DFT results

We ran rev-vdW-DF2 on Ni(CH2CHCH2)Cp adsorbed on Ni-terminated δ-Ni2Si(100) (axes b < a < c) precovered with 22.9 Ni per nm² (1.05 nm² cell) and found that its minimum Ni-Ni bond length between adsorbate and surface is 2.33 angstrom, its d_min(C–Ni), adsorbate C to surface Ni is 2.02 angstrom, its maximum C–C bond distance in the adsorbate is 1.49 angstrom and its longest intra-adsorbate Ni-C bond length is 2.18 angstrom.